{"formula": "C2 Mo1 Si1 (112̄0) surface", "sg": "P6₃mc, #186", "case": "4.7 Å thick film", "xc": "GGA-PBE", "density of states within about 0.2 eV of the Fermi level [states/eV per atom]": 0.330}
{"formula": "Ni2GeSi", "sg": "P21/m", "case": "(010) surface, 5.1 Å film", "xc": "GGA-PBEsol", "density of states within about 0.2 eV of the Fermi level [states/eV per atom]": 0.461}